Computed values

Crystal & Symmetry & System & Functional & Result \\
\hline
α-quartz SiO2 & P3221 & Sn on Si's site next to Zr on Si's site, charge +1, spin 1/2, about C1 symmetry & HSE06 & total spin-up minus spin-down population of the O atoms 1.02 electrons; total spin-up minus spin-down population of the Si atoms 0.00 electrons; total spin-up minus spin-down population of the Sn atoms -0.01 electrons; total spin-up minus spin-down population of the Zr atoms -0.01 electrons \\
wurtzite zinc oxide & P6_3mc & Rh atom occupying a Zn lattice site, net charge +2, electron spin 1/2, roughly Cs local symmetry & DD-PBE0 on HSE06 geometries & total spin-up minus spin-down population of the O atoms 0.35 electrons; total spin-up minus spin-down population of the Rh atoms 0.63 electrons; total spin-up minus spin-down population of the Zn atoms 0.03 electrons \\